Simulation summary

reconstructed, initially clean β-Si<sub>3</sub>N<sub>4</sub>(0001) surface with 12.0 adsorbed H atoms per nm², 1.50 nm² surface cell by r2SCAN+rVV10 (remark: a rebuilt layer, which a real surface needn't reach) => ΔE<sub>vac</sub> vs. the unmodified surface (referenced to the potential deep in the slab) -1.41 eV
Ge(111), with one H on each top Ge atom, after adsorbing 1.6 H per nm², 1.25 nm² cell by rev-vdW-DF2//r2SCAN+rVV10 (remark: a rebuilt layer, which a real surface needn't reach; r2SCAN+rVV10 missed its lab check on level shifts) => ΔE<sub>vac</sub> vs. the unmodified surface (referenced to the potential deep in the slab) 0.11 eV
initially bare hexagonal La2O3(0001), after adsorbing 1.7 HBr per nm², 1.20 nm² cell by rev-vdW-DF2//r2SCAN+rVV10 => ΔE<sub>vac</sub> vs. the unmodified surface (referenced to the potential deep in the slab) 0.52 eV
(111) surface of cubic bixbyite Y<sub>2</sub>O<sub>3</sub>, initially clean, after substitution of 2 Br for each of 6.2 O atoms per nm², 1.94 nm² surface cell by HSE06//r2SCAN+rVV10 (remark: a rebuilt layer, which a real surface needn't reach) => ΔE<sub>vac</sub> vs. the unmodified surface (referenced to the potential deep in the slab) 2.48 eV
hydroxylated α-Al2O3(1-102), with 4.1 terminal OH and 4.1 bridging OH per nm², after replacing 5.8 OH per nm² by Cl, 1.22 nm² cell by RPBE//r2SCAN+rVV10 (remark: a rebuilt layer, which a real surface needn't reach; the starting surface has a lower form) => ΔE<sub>vac</sub> vs. the unmodified surface (referenced to the potential deep in the slab) 1.56 eV
bare TiO<sub>2</sub>-terminated tetragonal SrTiO<sub>3</sub>(001) after adsorption of 7.4 HF per nm², 1.21 nm² surface cell by r2SCAN+rVV10 (remark: a rebuilt layer, which a real surface needn't reach) => ΔE<sub>vac</sub> vs. the unmodified surface (referenced to the potential deep in the slab) 0.03 eV